Calculations on GeZnSn2O6 (R3) with SevenNet-0 (machine-learned potential) (remark: doubtful: it relaxed to a cell whose proportions differ from the given one's by over 8%) yield an energy of formation of -1.46 eV per atom.
With WC, we obtain for AlNbO₄ (P-4m2) (remark: doubtful: it includes the strain energy of another functional's geometry) an energy of formation of -2.71 eV per atom.
Calculations on Ge3C (P-3m1) with GGA-PBEsol (remark: doubtful: it includes the strain energy of another functional's geometry) yield an energy of formation of 0.57 eV per atom.
Calculations on AsHO₃ (R-3) with PBE+D3(BJ) yield an energy of formation of -0.78 eV per atom.
With PBE+U, we obtain for Mn5MoO8 (C2) an energy of formation of -1.99 eV per atom.
With GGA-PBEsol, we obtain for HfSnSi2O8 (Immm) (remark: doubtful: it includes the strain energy of another functional's geometry) an energy of formation of -2.52 eV per atom.
Calculations on tetragonal BaO₃Ti (P4mm) with GGA-PBEsol yield an energy of formation of -3.23 eV per atom. Experiment gives it a formation enthalpy of -1659.8 kJ/mol (298 K).
With GGA-PBE, we obtain for filled skutterudite LaOs4P12 (Im-3) an energy of formation of -0.64 eV per atom.
With GGA-PBE, we obtain for LaGdO2Te (P3m1) an energy of formation of -2.89 eV per atom.
With GGA-PBE, we obtain for NbSi₄W (Cmmm) (remark: doubtful: it includes the strain energy of another functional's geometry) an energy of formation of -0.40 eV per atom.
Calculations on AuCoCu₂ (F-43m) with rVV10 yield an energy of formation of 0.22 eV per atom.
With rev-vdW-DF2, we obtain for Mo₂Se₃Te₅Zr₂ (P3m1) an energy of formation of -0.63 eV per atom.